RuVO5 (Pnma, No. 62) | r2SCAN+rVV10 | theoretical band gap: 0.67 eV
alpha-stannous sulfide (Pnma, No. 62) | HSE | theoretical band gap: 1.18 eV [experiment: band gap 1.06 eV (single crystal, 300 K, indirect, XPS and IPES)]
SrCd2O3 (Immm) | HSE | theoretical band gap: 1.99 eV
LuNi7O8 (I4/mmm) | r2SCAN+U | theoretical band gap: 0.00 eV
Co2Pd4P (P4/mmm, No. 123) | r²SCAN | theoretical band gap: 0.00 eV
B2SO6 (C2, No. 5) | HSE | theoretical band gap: 8.56 eV
KSrLaTi2ReO9 (P3m1) | r2SCAN+U | theoretical band gap: 0.36 eV
PtTiO4 (P-31m), no spin | r2SCAN+U | theoretical band gap: 1.36 eV
Ag5Au3Te4 (I4_1, No. 80) | HSE | theoretical band gap: 0.66 eV
BaMoO3F2 (P-1) | HSE | theoretical band gap: 5.47 eV
SrSc2IrO6 (P1, No. 1) | r²SCAN | theoretical band gap: 0.00 eV
CaAuGaO4 (C2/c) | r²SCAN | theoretical band gap: 2.07 eV
BaPdO2 (R-3) | HSE | theoretical band gap: 3.04 eV
ThAu2P2 (P-3m1, No. 164) | HSE | theoretical band gap: 0.46 eV
Cs2Mg2Be3F12 (P213) | HSE | theoretical band gap: 9.94 eV
FeGeTe3 (R3m) | r2SCAN+rVV10 | theoretical band gap: 0.00 eV
MgFeAl2 (Cmcm, No. 63) | r²SCAN | theoretical band gap: 0.00 eV
Pd5As3 (Pmc21) | r2SCAN+rVV10 | theoretical band gap: 0.00 eV [experiment: Pd5As3 (phase not stated): band gap 0 eV (a metal, no gap)]
AlNbO3 (Pmn21) | r²SCAN | theoretical band gap: 1.52 eV
CaTi2Te5 (P2/c, No. 13) | r²SCAN | theoretical band gap: 0.00 eV
K2C2N8·2H2O (P2_1/c, No. 14) | r2SCAN+rVV10 | theoretical band gap: 4.53 eV
Cs2K2LiInSn3 (Cc, No. 9) | HSE | theoretical band gap: 1.21 eV
Li2Y2FeS5 (Cm) | r²SCAN | theoretical band gap: 0.47 eV
LiSc5P4S2 (R-3m) | r²SCAN | theoretical band gap: 0.00 eV
Mn22GaB6 (F-43m, No. 216) | r²SCAN | theoretical band gap: 0.00 eV
Al2WO6 (P-31m, No. 162) | HSE | theoretical band gap: 3.89 eV
Fe3Co5NiGe3 (P3m1) | r²SCAN | theoretical band gap: 0.00 eV
Cu2VO5 (C2/c, No. 15) | r²SCAN | theoretical band gap: 0.18 eV
AlHfO2(BO3) (Cc, No. 9) | r²SCAN | theoretical band gap: 5.68 eV
Ag(HF)(NO3) (P2_12_12_1, No. 19) | GW (G0W0@r2SCAN) | theoretical band gap: 5.06 eV
Sr2NiGa5Si (Amm2, No. 38) | r²SCAN | theoretical band gap: 0.00 eV
B2O3 (diboron trioxide) (Cc, No. 9) | HSE | theoretical band gap: 8.69 eV [experiment: B2O3 (amorphous): optical gap 7.2 eV (UV absorption edge)]